First-principles data

Calculations on Pb5Si3Ge2 (space group Cm) with r2SCAN+rVV10 yield a volume per atom of 29.8 Å³ per atom. Calculations on NiRu3Co2 (space group Amm2) (+1.5% biaxial strain in the (100) plane) with PBEsol yield a volume per atom of 12.1 Å³ per atom.